LaIrSb (Pnma), compare: mixture | LDA | DFT-LDA bandgap Eg 0.00 eV
Pt2Er3 (P-3m1), compare: mixture | LDA (remark: 4f levels left out) | DFT-LDA bandgap Eg 0.00 eV
BaNa4O3 (R-3), compare: mixture | LDA | DFT-LDA bandgap Eg 2.52 eV
Na3VO4 (Pnma), compare: structure | LDA | DFT-LDA bandgap Eg 3.67 eV
Li3P (Fm-3m), compare: structure | LDA | DFT-LDA bandgap Eg 1.53 eV
Ru3ThSi2 (P6/mmm), compare: mixture | LDA | DFT-LDA bandgap Eg 0.00 eV
UBeO4 (Cmcm), compare: mixture | LDA | DFT-LDA bandgap Eg 1.92 eV